Calculated properties

iron(II) bromide, 2D form; HSE; largest local spin magnetic moment μ_spin: 3.639 Bohr magnetons